* molybdenum monoboride (I4_1/amd): r²SCAN √⟨u²⟩ per Cartesian component for Mo at 0 K 0.029 Å, √⟨u²⟩ per Cartesian component for B at 0 K 0.054 Å
* Sr2CaP4 (Fdd2): r2SCAN+rVV10 √⟨u²⟩ per Cartesian component for Sr at 0 K 0.043 Å, √⟨u²⟩ per Cartesian component for Ca at 0 K 0.057 Å, √⟨u²⟩ per Cartesian component for P at 0 K 0.053 Å
* SrMnN2 (P2_1/c): r²SCAN √⟨u²⟩ per Cartesian component for Sr at 0 K 0.043 Å, √⟨u²⟩ per Cartesian component for Mn at 0 K 0.041 Å, √⟨u²⟩ per Cartesian component for N at 0 K 0.063 Å
* MnP-type ruthenium monophosphide: r²SCAN √⟨u²⟩ per Cartesian component for Ru at 0 K 0.036 Å, √⟨u²⟩ per Cartesian component for P at 0 K 0.044 Å
* CaMnF6 (R-3): r2SCAN+U √⟨u²⟩ per Cartesian component for Ca at 0 K 0.053 Å, √⟨u²⟩ per Cartesian component for Mn at 0 K 0.042 Å, √⟨u²⟩ per Cartesian component for F at 0 K 0.070 Å
* AgNi2VS4 (P-42m): r²SCAN √⟨u²⟩ per Cartesian component for Ag at 0 K 0.054 Å, √⟨u²⟩ per Cartesian component for Ni at 0 K 0.053 Å, √⟨u²⟩ per Cartesian component for V at 0 K 0.042 Å, √⟨u²⟩ per Cartesian component for S at 0 K 0.054 Å
* olivine MgFeSiO4: r2SCAN+U √⟨u²⟩ per Cartesian component for Mg at 0 K 0.050 Å, √⟨u²⟩ per Cartesian component for Fe at 0 K 0.042 Å, √⟨u²⟩ per Cartesian component for Si at 0 K 0.040 Å, √⟨u²⟩ per Cartesian component for O at 0 K 0.054 Å
* MgMnF4 (P21/c): r2SCAN+U √⟨u²⟩ per Cartesian component for Mg at 0 K 0.051 Å, √⟨u²⟩ per Cartesian component for Mn at 0 K 0.045 Å, √⟨u²⟩ per Cartesian component for F at 0 K 0.063 Å
* ThB2O5 (C2/c): r²SCAN √⟨u²⟩ per Cartesian component for Th at 0 K 0.028 Å, √⟨u²⟩ per Cartesian component for B at 0 K 0.055 Å, √⟨u²⟩ per Cartesian component for O at 0 K 0.065 Å
* BaAsF5 (P-1): r²SCAN √⟨u²⟩ per Cartesian component for Ba at 0 K 0.040 Å, √⟨u²⟩ per Cartesian component for As at 0 K 0.044 Å, √⟨u²⟩ per Cartesian component for F at 0 K 0.072 Å
* Mn6FeCo (P4/mmm): r²SCAN √⟨u²⟩ per Cartesian component for Mn at 0 K 0.042 Å, √⟨u²⟩ per Cartesian component for Fe at 0 K 0.040 Å, √⟨u²⟩ per Cartesian component for Co at 0 K 0.039 Å
* mullite-type LaMn2O5: r2SCAN+U √⟨u²⟩ per Cartesian component for La at 0 K 0.031 Å, √⟨u²⟩ per Cartesian component for Mn at 0 K 0.036 Å, √⟨u²⟩ per Cartesian component for O at 0 K 0.053 Å
* layered perovskite NaLaTiO4: r²SCAN √⟨u²⟩ per Cartesian component for Na at 0 K 0.076 Å, √⟨u²⟩ per Cartesian component for La at 0 K 0.033 Å, √⟨u²⟩ per Cartesian component for Ti at 0 K 0.038 Å, √⟨u²⟩ per Cartesian component for O at 0 K 0.063 Å
* La2EuS4 (I-42d): r²SCAN √⟨u²⟩ per Cartesian component for La at 0 K 0.036 Å, √⟨u²⟩ per Cartesian component for Eu at 0 K 0.037 Å, √⟨u²⟩ per Cartesian component for S at 0 K 0.052 Å
* 2H-molybdenum(IV) sulfide (P6_3/mmc): r2SCAN+rVV10 √⟨u²⟩ per Cartesian component for Mo at 0 K 0.032 Å, √⟨u²⟩ per Cartesian component for S at 0 K 0.045 Å
* CaCuF4 (I4/mcm): r²SCAN √⟨u²⟩ per Cartesian component for Ca at 0 K 0.047 Å, √⟨u²⟩ per Cartesian component for Cu at 0 K 0.043 Å, √⟨u²⟩ per Cartesian component for F at 0 K 0.063 Å